{"formula": "hydroxylated rutile SnO2(110), with 4.7 terminal OH and 4.7 bridging OH per nm²", "case": "reaction O-H* + O-SnMe3* → (O)2SnMe2* + CH4 (later ligand exchange; following O-H* + SnMe4 → O-SnMe3* + CH4; the grafted Sn is bonded to one O of the surface), 1.29 nm² cell", "xc": "r2SCAN+rVV10", "remark": "sensitive to the slab's thickness", "zero-point correction to the activation barrier [eV]": -0.13, "zero-point correction to the reaction energy (to the separated products) [eV]": -0.05}
{"formula": "amorphous SiO2 with a surface F coverage of 4.1 nm⁻²", "case": "etch step (*O)SiF3 + HCl(g) → *OH + SiClF3(g) (HCl breaking the last Si-O back bond; once the site has reacted with 2 HF), reaction site: Si, initial bonds to F: 1.56, 1.57 and 1.57 Å, to O: 1.60 Å, bond broken: 1.60 Å, cell area: 1.45 nm²", "xc": "r2SCAN+rVV10", "remark": "one patch of a glass that a learned potential made; one site of one small amorphous model; the surface is metastable, as it has a lower form", "zero-point correction to the activation barrier (from the adsorbed state) [eV]": -0.06, "zero-point correction to the transition-state energy (relative to the separated reactants) [eV]": 0.00, "zero-point correction to the adsorption energy before reaction [eV]": 0.06, "zero-point correction to the reaction energy (from the separated reactants to the separated products) [eV]": 0.10}
{"formula": "(111) face of silicon with one hydrogen atom chemisorbed on every outermost atom", "case": "reaction Si-H* + SiH(NMe2)3 → Si-SiH(NMe2)2* + HNMe2 (ligand exchange on a hydrogen-ended surface), periodic cell with a 1.15 nm² cross section", "xc": "r2SCAN+rVV10", "remark": "the saddle covers only part of the step", "zero-point correction to the activation barrier (from the adsorbed state) [eV]": 0.11, "zero-point correction to the transition-state energy (relative to the separated reactants) [eV]": 0.12}
{"formula": "Si2N2O (amorphous, surface groups per nm²: 1.7 NH2, 3.4 OH, 3.4 NH)", "case": "etch step (*NH)2(*O)Si(OH) + H2O(g) → (*NH)(*O)Si(OH)2 + *NH2 (H2O breaking the Si-N back bond, with a neighbouring group of the surface as the proton's relay), attack on the 1.73 Å bond of the Si with pre-reaction bonds to O (1.62, 1.66 Å) and N (1.70, 1.73 Å), in a cell of 1.18 nm²", "xc": "r2SCAN+rVV10", "remark": "one patch of a glass that a learned potential made; one site of one small amorphous model; the surface is metastable, as it has a lower form", "zero-point correction to the activation barrier (from the adsorbed state) [eV]": -0.06, "zero-point correction to the transition-state energy (relative to the separated reactants) [eV]": 0.05, "zero-point correction to the adsorption energy before reaction [eV]": 0.1}
{"formula": "clean (-111) face of ZrO2 in the monoclinic phase", "case": "etch step ClF3(g) → ClF2 (on 1 O) + F (on 1 Zr) (ClF3 breaking its Cl-F bond), periodic slab with a lateral area of 1.33 nm²", "xc": "r2SCAN+rVV10", "remark": "other bonds change too", "zero-point correction to the activation barrier (from the start of the path) [eV]": 0.00, "zero-point correction to the transition-state energy (relative to the separated reactants) [eV]": 0.01}
{"formula": "β-phase Si3N4(0001) at coverages of 6.0 NH2 nm⁻² and 6.0 NH nm⁻²", "case": "reaction N-H* + Al(OiPr)3 → N-Al(OiPr)2* + iPrOH (first ligand exchange), periodic cell with a 1.50 nm² cross section", "xc": "r2SCAN+rVV10", "zero-point correction to the activation barrier (from the adsorbed state) [eV]": -0.13, "zero-point correction to the transition-state energy (relative to the separated reactants) [eV]": -0.09, "zero-point correction to the adsorption energy before reaction [eV]": 0.04, "zero-point correction to the reaction energy (from the separated reactants to the separated products) [eV]": -0.01}
{"formula": "fluorinated anatase TiO2(001) with 4.7 terminal F per nm²", "case": "etch step HF(g) → F (on 1 Ti) + H (on 1 O), with the surface's Ti-F formed (HF splitting its H-F bond, starting over Ti and O), lateral cell area of 1.28 nm²", "xc": "r2SCAN+rVV10", "zero-point correction to the activation barrier (from the adsorbed state) [eV]": -0.07, "zero-point correction to the transition-state energy (relative to the separated reactants) [eV]": 0.00, "zero-point correction to the adsorption energy before reaction [eV]": 0.06, "zero-point correction to the reaction energy (from the separated reactants to the product) [eV]": 0.08}
{"formula": "otherwise clean Si(001)-2×1, with its top layer of Ge", "case": "reaction BCl* → B* + Cl* (decomposition of an adsorbed fragment; the group's Cl moves to a surface Ge atom that is two bonds from its site) bridging the two atoms of one dimer (Ge and Ge), 2.36 nm² cell", "xc": "r2SCAN+rVV10", "remark": "the reference surface isn't in its lowest form", "zero-point correction to the activation barrier [eV]": -0.02}
{"formula": "unpassivated GaAs(110) surface", "case": "etch step *GaCl2 + HCl(g) → *GaCl2-Cl + H (on 1 As), where Cl is shared with Ga (HCl splitting its H-Cl bond; once the site has reacted with 2 HCl), periodic slab with a lateral area of 1.35 nm²", "xc": "r2SCAN+rVV10", "remark": "the molecule first splits at other atoms", "zero-point correction to the activation barrier (from an intermediate) [eV]": -0.02, "zero-point correction to the transition-state energy (relative to the separated reactants) [eV]": -0.04}
{"formula": "α-Al2O3(0001) hydroxylated to 15.3 bridging OH/nm²", "case": "reaction O-TiCl3* + H2O → O-TiCl2(OH)* + HCl (co-reactant's ligand exchange; following O-H* + TiCl4 → O-TiCl3* + HCl; the grafted Ti is bonded to one O and two OH of the surface), periodic cell with a 1.37 nm² cross section", "xc": "r2SCAN+rVV10", "zero-point correction to the activation barrier (from the adsorbed state) [eV]": -0.01, "zero-point correction to the transition-state energy (relative to the separated reactants) [eV]": 0.08, "zero-point correction to the adsorption energy before reaction [eV]": 0.09, "zero-point correction to the reaction energy (from the separated reactants to the separated products) [eV]": -0.07}
{"formula": "bare (110) facet of IrO2", "case": "etch step *OH + *OH → *O + H2O(g) (H2O forming from OH and a neighbouring OH; once the site has reacted with 2 HBr), lateral cell area of 1.20 nm²", "xc": "r2SCAN+rVV10", "remark": "the initial surface may have a lower form", "zero-point correction to the activation barrier [eV]": -0.18}
{"formula": "Ge(111), with one F on each top Ge atom", "case": "etch step (*Ge)2GeF2 + H2O(g) → (*Ge)GeF2(OH) + *GeH (H2O breaking the Ge-Ge back bond; once the site has reacted with 1 F2), 1.25 nm² cell", "xc": "r2SCAN+rVV10", "remark": "an adsorbed atom starts beneath the surface", "zero-point correction to the activation barrier (from the adsorbed state) [eV]": -0.17, "zero-point correction to the transition-state energy (relative to the separated reactants) [eV]": -0.06, "zero-point correction to the adsorption energy before reaction [eV]": 0.11, "zero-point correction to the reaction energy (from the separated reactants to the product) [eV]": 0.01}
{"formula": "Ta(110) with 0.8 F per nm² on its terrace", "case": "etch step *TaF + *F → TaF2(g) (the Ta is an adatom, and takes F from the terrace), 1.23 nm² cell", "xc": "r2SCAN+rVV10", "zero-point correction to the activation barrier [eV]": 0.00}
{"formula": "unpassivated monoclinic HfO2(-111) surface", "case": "reaction WF5* → WF4* + F* (further dissociation; following WF6 → WF5* + F*; the grafted W is bonded to two O of the surface), 1.31 nm² slab cell", "xc": "r2SCAN+rVV10", "remark": "the saddle may be that of another motion", "zero-point correction to the activation barrier [eV]": -0.01}
{"formula": "clean GaN(0001) with N adatoms, strained by −3.0% in its plane", "case": "reaction 2 N (adatoms) → N2(g) (desorption of a group V dimer) at two adatoms in neighbouring hollows (bare N and bare N), not counting the cost of moving one adatom there from the 2×2 pattern, 0.99 nm² cell", "xc": "r2SCAN+rVV10", "remark": "its electronic state is in doubt", "zero-point correction to the activation barrier (from an intermediate) [eV]": -0.06}
{"formula": "HfF4 (100) surface", "case": "ligand transfer F* + Si(CH3)3(NMe2) → NMe2* + SiF(CH3)3, which hands NMe2 to a top Hf atom (originally bonded to 6 F), lateral cell area of 1.52 nm²", "xc": "r2SCAN+rVV10", "zero-point correction to the activation barrier (from the adsorbed state) [eV]": -0.03, "zero-point correction to the transition-state energy (relative to the separated reactants) [eV]": -0.01, "zero-point correction to the adsorption energy before reaction [eV]": 0.01, "zero-point correction to the reaction energy (from the separated reactants to the separated products) [eV]": 0.01}
{"formula": "clean InP(110)", "case": "reaction As (adatom) + P (top layer) → As (top layer) + P (adatom) (an adatom's exchange into the top layer), 1.47 nm² cell", "xc": "r2SCAN+rVV10", "zero-point correction to the activation barrier [eV]": -0.01}
{"formula": "LiF (100) surface", "case": "ligand transfer F* + B(NMe2)3 → NMe2* + BF(NMe2)2, which hands NMe2 to a top Li atom (originally bonded to 5 F), lateral cell area of 1.18 nm²", "xc": "r2SCAN+rVV10", "remark": "the saddle may be that of another motion", "zero-point correction to the activation barrier (from the adsorbed state) [eV]": -0.02, "zero-point correction to the transition-state energy (relative to the separated reactants) [eV]": -0.02}
{"formula": "otherwise clean GaSb(110)", "case": "reaction H2(g) + Cl* → H* + HCl(g) (exchange with a surface group; the molecule's H atom bonds to the surface group's Cl atom, and the rest of the molecule stays on the surface) at a surface Ga atom, a neighbouring Sb bears H, 1.58 nm² cell", "xc": "r2SCAN+rVV10", "zero-point correction to the activation barrier (from the adsorbed state) [eV]": -0.02, "zero-point correction to the transition-state energy (relative to the separated reactants) [eV]": 0.05, "zero-point correction to the adsorption energy before reaction [eV]": 0.07, "zero-point correction to the reaction energy (from the separated reactants to the separated products) [eV]": 0.06}
{"formula": "uncovered Pd(111) surface", "case": "reaction N2H4 → NHNH2* + H* (dissociative adsorption), 1.05 nm² slab cell", "xc": "r2SCAN+rVV10", "remark": "r2SCAN+rVV10's magnetism here may be an artefact", "zero-point correction to the activation barrier (from the adsorbed state) [eV]": -0.23, "zero-point correction to the transition-state energy (relative to the separated reactants) [eV]": -0.16, "zero-point correction to the adsorption energy before reaction [eV]": 0.07, "zero-point correction to the reaction energy (from the separated reactants to the product) [eV]": -0.10}
{"formula": "bare 4H-SiC(11-20)", "case": "etch step CCl4(g) → CCl3 (on 1 Si) + Cl (on 1 Si), where the CCl3 is held only through its Cl, with no bond from its C to the surface (CCl4 breaking its C-Cl bond), 1.07 nm² cell", "xc": "r2SCAN+rVV10", "zero-point correction to the activation barrier (from the adsorbed state) [eV]": -0.02, "zero-point correction to the transition-state energy (relative to the separated reactants) [eV]": -0.01, "zero-point correction to the adsorption energy before reaction [eV]": 0.01}
{"formula": "SnF4 (001) surface", "case": "ligand transfer F* + AlCl(CH3)2 → Cl* + AlF(CH3)2, which hands Cl to a top Sn atom (originally bonded to 6 F), lateral cell area of 1.65 nm²", "xc": "r2SCAN+rVV10", "zero-point correction to the activation barrier (from the adsorbed state) [eV]": -0.01, "zero-point correction to the transition-state energy (relative to the separated reactants) [eV]": 0.06, "zero-point correction to the adsorption energy before reaction [eV]": 0.07, "zero-point correction to the reaction energy (from the separated reactants to the separated products) [eV]": 0.00}
{"formula": "bare AlN(10-10)", "case": "reaction H2 → H* + H* (dissociative adsorption), 0.93 nm² cell", "xc": "r2SCAN+rVV10", "zero-point correction to the activation barrier (from the adsorbed state) [eV]": -0.01, "zero-point correction to the transition-state energy (relative to the separated reactants) [eV]": 0.13, "zero-point correction to the adsorption energy before reaction [eV]": 0.13, "zero-point correction to the reaction energy (from the separated reactants to the product) [eV]": 0.20}
{"formula": "bare MgO(100)", "case": "ligand transfer O* + CH3COCl → O-CO(CH3)* + Cl*, which hands Cl to a top Mg atom (originally bonded to 5 O), 1.41 nm² cell", "xc": "r2SCAN+rVV10", "zero-point correction to the activation barrier (from the adsorbed state) [eV]": -0.01, "zero-point correction to the transition-state energy (relative to the separated reactants) [eV]": 0.02, "zero-point correction to the adsorption energy before reaction [eV]": 0.02, "zero-point correction to the reaction energy (from the separated reactants to the product) [eV]": 0.06}